Simulation summary

formula & case & method & remark & bond length C-H [Å] & shortest bond length C-C [Å] & longest bond length C-C [Å] & bond length C-Hf [Å] & height above the adsorbate-free surface's top heavy atom [Å] \\
\hline
SiO$_2$ (amorphous, 4.1 surface OH per nm²) & C atom (in a molecule with no bond to the surface; bonded to H, 2 C and Hf; one of 10 alike) of intact adsorbed HfCp2Cl2, coverage 0.69 per nm² & r2SCAN+rVV10 & one small patch, and a learned potential made the glass; the surface is metastable, as it has a lower form & 1.08 & 1.41 & 1.42 & 2.49 & 0.8 \\